Calculated properties

Au3 Ti2 [C2/m] by r2SCAN -> volume 16.9 Å³/atom
Ca4 Pd1 Pt1 [C2/m] by PBEsol -> density 4.085 g/cm³, mean distance to the nearest neighbour 2.808 Å, lattice constant a 14.69 Å, lattice constant b 4.105 Å, lattice constant c 7.068 Å, β of the conventional cell 118.2 °